Calculations on interstitial F in amorphous In-Ga-Zn oxide (In:Ga:Zn = 3:1:1) (at a site where it rests at charge -1 as a fluoride ion, with F bonded to In at 2.20 Å, In at 2.32 Å, In at 2.52 Å, Fermi level at the conduction band minimum, against ½F2) with HSE06 (relaxed in HSE06) (remark: a learned potential made the glass; not checked against measurements; one site in one model) yield an E_f (q = -1) of -2.74 eV. Calculations on Co(iPr-amd) adsorbed on Co(0001) (iPr-amd: N,N'-diisopropylacetamidinate) with rev-vdW-DF2 (remark: this method missed its lab check) yield a ΔE_form (ref. Co(s), CH₄(g), NH₃(g), H₂(g)) of 6.31 eV. Calculations on an O vacancy near the interface of SiO2 on Si3N4 (1.4 Å into the amorphous SiO2 from interface 2, at a site bonded to 2 Si, Fermi level at the VBM of amorphous Si3N4, against O2 molecules) with DFT (r2SCAN) (remark: one site in one model; not checked against measurements) yield an E_f (q = +2) of 6.42 eV and an E_f (q = +1) of 6.38 eV. With DFT (r2SCAN), we obtain for substitutional Ga on an Hf site near the amorphous HfO₂/amorphous InGaZn₄O₇ interface (6.1 Å into the amorphous HfO2 from interface 1, at a site bonded to 7 O, Fermi level at the VBM of amorphous InGaZn4O7, against α-Ga and hcp Hf) (remark: one site in one model; not checked against measurements) an E_f (q = 0) of 7.23 eV and an E_f (q = -1) of 7.65 eV. Calculations on SiH2OCH3 adsorbed on Si-terminated ZrSi2(021) (axes c < a < b) with optB88-vdW//rev-vdW-DF2 (remark: the same calculation in rev-vdW-DF2 missed its lab check) yield a formation energy referenced to gas-phase CH₄, H₂O, SiH₄ and H₂ of -1.00 eV. With hybrid DFT (HSE06), we obtain for the F_O defect in a-In-Ga-Zn-O with a cation ratio of In:Ga:Zn = 5:1:3 (replacing O that had bonds to Zn (1.99 and 2.12 Å) and In (2.08 and 2.19 Å), n-type limit (EF at CBM), ½F₂ and ½O₂ reservoirs) (remark: a learned potential made the glass; not checked against measurements; one site in one model; may include the glass's own relaxation) an E_f (q = +1) of -1.04 eV. With DD-PBE0, we obtain for an interstitial N₂ molecule in amorphous In-Ga-Zn oxide (In:Ga:Zn = 2:2:1) (void-adjacent site where it sits as molecular N₂ in charge state 0, neither N bonded to a metal, EF at the CBM, relative to N₂ gas) (remark: a learned potential made the glass; not checked against measurements; without dispersion; one site in one model) an E_f (q = 0) of 0.42 eV. With rev-vdW-DF2, we obtain for CH3C(CH)CH2 adsorbed on Al/Ir-terminated IrAl(110) (remark: this method missed its lab check) an E_f (vs. CH₄(g), H₂(g)) of 3.18 eV. With r2SCAN+rVV10//rev-vdW-DF2, we obtain for adsorbed CCCC on Si-terminated tetragonal MoSi₂(112) (remark: the same calculation in rev-vdW-DF2 missed its lab check) an E_f (vs. CH₄(g), H₂(g)) of 7.87 eV. With hybrid DFT (HSE06), we obtain for an O vacancy near the interface of SiO2 on the polar faces of 4H-SiC (4.0 Å into the amorphous SiO2 from interface 1, the Si face, (0001), of 4H-SiC against SiO2, at a site bonded to 2 Si, Fermi level at the VBM of 4H-SiC, against O2 molecules) (remark: one site in one model; not checked against measurements) an E_f (q = +1) of 6.10 eV and an E_f (q = 0) of 5.86 eV. With DFT (r2SCAN), we obtain for F interstitial in amorphous In-Ga-Zn-O (In:Ga:Zn = 1:1:4) (fluoride site at q = -1, bond lengths F–Ga 2.00 Å, F–Zn 2.14 and 2.50 Å, Fermi level at the CBM, relative to ½F₂) (remark: a learned potential made the glass; not checked against measurements; one site in one model) an E_f (q = -1) of -3.05 eV. Calculations on the F_O defect in a-In-Zn-O (In/Zn = 1/1) (at an O site originally bonded to Zn at 1.96 Å, In at 2.09 Å, In at 2.14 Å, Zn at 2.22 Å, Fermi level at the conduction band minimum, against ½F2 and ½O2) with DFT (r2SCAN) (remark: a learned potential made the glass; not checked against measurements; one site in one model; in a larger cell the conduction band may take its electrons; includes a lasting rearrangement of the glass) yield an E_f (q = -1) of 1.03 eV. Calculations on the CH₃N(CH₂)CH₂/Mo(110) adsorption system with rev-vdW-DF2 (remark: this method missed its lab check) yield an E_f [CH₄(g)/NH₃(g)/H₂(g) reference] of 1.61 eV. Calculations on atomic O adsorbed on Ru(0001) precovered with 1.3 (EtCp) per nm² (1.59 nm² cell) with r2SCAN+rVV10//rev-vdW-DF2 (remark: the same calculation in rev-vdW-DF2 missed its lab check on clean surfaces) yield an E_f (vs. H₂O(g), H₂(g)) of -0.77 eV. Calculations on O interstitial in amorphous In-Ga-Zn-O (In:Ga:Zn = 10:1:1) (at a site where it rests at charge 0 as a peroxide ion, with O bonded to In at 2.12 Å, Ga at 2.15 Å, and O bonded to In at 2.17 Å, In at 2.18 Å, Fermi level at the conduction band minimum, against ½O2) with hybrid DFT (HSE06) (remark: a learned potential made the glass; not checked against measurements, and a related check on crystals missed; one site in one model) yield an E_f (q = 0) of 0.79 eV and an E_f (q = -2) of -0.46 eV. With optB88-vdW//rev-vdW-DF2, we obtain for CCHCHCCO adsorbed on Rh(211) (remark: the same calculation in rev-vdW-DF2 missed its lab check) an E_f [CH₄(g)/H₂O(g)/H₂(g) reference] of 5.36 eV. With RPBE//rev-vdW-DF2, we obtain for cyclo[CH(SiH2)CHCHCHCH] adsorbed on Ru/Si-terminated CsCl-type RuSi(110) (remark: the same calculation in rev-vdW-DF2 missed its lab check) an E_f [SiH₄(g)/CH₄(g)/H₂(g) reference] of 5.99 eV. Calculations on H_i near the a-HfO₂/a-SiO₂ interface (site in a-SiO₂ at 2.5 Å from interface no. 2, bound to 1 O in the +1 state and to 1 Si in the -1 state, Fermi energy at the a-HfO₂ valence band edge, vs. H₂ molecules) with hybrid DFT (HSE06) (remark: one site in one model; includes a wider rearrangement of the stack; not checked against measurements) yield an E_f (q = +1) of -3.38 eV. Calculations on the surface monovacancy on fcc Cu(311) (surface reconstruction not considered) with RPBE (remark: not checked against measurements) yield a formation energy with respect to the bulk of 0.23 eV. Calculations on Al/Sc-terminated Al₃Sc(111) with adsorbed CH₂ with rev-vdW-DF2 (remark: this method missed its lab check) yield an E_f (vs. CH₄(g), H₂(g)) of 0.40 eV. Calculations on cyclo[CH(SiH₂)CHCHCHCH]/IrSi(011), Si-terminated (axes b < a < c) with rev-vdW-DF2 (remark: this method missed its lab check) yield an E_f [SiH₄(g)/CH₄(g)/H₂(g) reference] of 3.23 eV. With rev-vdW-DF2, we obtain for the WO₂(CH₃)Cl/W(110) adsorption system (remark: this method missed its lab check; some starts fell apart, so it may be short-lived) a formation energy w.r.t. W(s) + CH₄(g) + HCl(g) + H₂O(g) + H₂(g) of -3.34 eV. With optB88-vdW//rev-vdW-DF2, we obtain for PO adsorbed on the (111) facet of CoSi₂ with Si as the terminating layer (remark: the same calculation in rev-vdW-DF2 missed its lab check) an E_f [H₂O(g)/PH₃(g)/H₂(g) reference] of -1.25 eV. With rev-vdW-DF2, we obtain for BBB adsorbed on Al-terminated θ-CuAl2(001) (remark: this method missed its lab check) an E_f (vs. BH₃(g), H₂(g)) of -1.47 eV.